- K2BaTa3O9 (P-3m1), neutral K vacancy, 30-atom cell: MS0 mean density of states in a window of roughly ±0.4 eV centred on EF 0.123 states/eV per atom
- YMn2Pd9 (P4/mmm), Zn substituting for Pd (site 2 of 4), 1 in 18: PBEsol (remark: not the ground state) mean density of states in a window of roughly ±0.4 eV centred on EF 0.646 states/eV per atom, near-EF spin polarization 10.70 %, M_tot per cell 16.59 μ_B, maximum site-projected spin moment 3.862 μ_B
- FeIr4 (#12), aluminum on the iron site, 1 out of 6: PBEsol mean density of states in a window of roughly ±0.4 eV centred on EF 0.916 states/eV per atom, near-EF spin polarization 0.97 %, M_tot per cell 2.703 μ_B, maximum site-projected spin moment 2.449 μ_B
- Sc4Zr2Al2SiC (#139): LDA mean density of states in a window of roughly ±0.4 eV centred on EF 0.486 states/eV per atom, highest Γ-point phonon frequency of the simulation cell 607.2 1/cm
- Nb2MoVS8 (#25), arsenic on the sulfur site (next to 1 Mo and 2 Nb), with 12.5% arsenic: LDA mean density of states in a window of roughly ±0.4 eV centred on EF 0.681 states/eV per atom, near-EF spin polarization -1.86 %, M_tot per cell 0.750 μ_B, maximum site-projected spin moment 0.532 μ_B
- Zr6RuIn (#148), neutral native indium interstitial, calculated in a cell of 32 atoms: rMS-RPBEl mean density of states in a window of roughly ±0.4 eV centred on EF 0.978 states/eV per atom
- MgScCo4B4 (P4/mmm): HISS mean density of states in a window of roughly ±0.4 eV centred on EF 0.262 states/eV per atom
- Ra2YOsO6 (#225), cesium on the radium site, 1 out of 8: PBEsol (remark: not the ground state; doubtful: the moment doesn't fit the electron count, so bands are partly filled on this k-mesh) mean density of states in a window of roughly ±0.4 eV centred on EF 0.343 states/eV per atom, near-EF spin polarization 44.89 %, M_tot per cell 10.01 μ_B, maximum site-projected spin moment 1.212 μ_B